Within r²SCAN, the (1 1 0) surface plane of AlCu2Sc (Fm-3m, no. 225) (6.5 Å film) is found to have a mean nearest-neighbour (NN) spacing of 2.605 Å, a geometric slab thickness excluding atomic radii of 4.629 Å and a shortest interatomic distance of 2.576 Å. Within HSE, the (110) surface of Sc3VRu4 (P4/mmm) (10.9 Å film) (remark: doubtful: it includes the strain energy of another functional's geometry) is found to have an E_surf of 2.22 J m⁻². Within r2SCAN+D3(BJ)-ATM, a neutral vacancy on the In sublattice (VIn) (site 2 of 2) in Ga3In4Sb7 (I-4m2, no. 119) (28-atom cell, from the pure elements) is found to have a ΔE_f of 2.72 eV. A (10-10)-oriented film of GeMn2 (about 14 Å thick, with Fe for the outermost Mn) was studied in BLYP, where its E_vac − E_F equals 4.20 eV. Within HLE17, Sn substituting for In in MgLaAgIn (F-43m) (1 in 8) is found to have a N(E) within ~0.4 eV of E_F of 1.024 states/eV per atom. As2NbRh (Pnma, no. 62) was studied in r²SCAN, where its cell length a equals 5.704 Å, its length of lattice vector b equals 3.560 Å and its c-axis lattice parameter equals 12.85 Å. Within GGA-PBEsol, the (10-10) surface of GdPdAl (P-62m) (18.5 Å film) is found to have a mean nearest-neighbour (NN) spacing of 2.732 Å, a geometric slab thickness excluding atomic radii of 17.01 Å and a shortest interatomic distance of 2.607 Å. Pb substituting for Bi in PtBiSe (P213) (1 in 8) was studied in r2SCAN+SOC, where its N(E) within ~0.4 eV of E_F equals 0.427 states/eV per atom. Within HSE, the (1 0 1) surface plane of FeNi5 (P4/mmm, no. 123) (11.9 Å film) (remark: doubtful: the cells may be in different spin or electronic states, so their differences needn't come from the stated change) is found to have a net magnetic moment μ of 1.22 μB/atom. Within r²SCAN, the (10-10) surface of PdNiF6 (R-3) (4.3 Å film) is found to have an E_vac − E_F of 8.35 eV. Within MACE-MPA-0+D3(BJ) (machine-learned potential), La2N4W (Fddd, no. 70) is found to have an atomic volume of 16.9 Å³ per atom. Within TM, Au2Ba3OSr (Immm, no. 71) (remark: doubtful: it includes the strain energy of another functional's geometry) is found to have a formation energy of -1.06 eV per atom.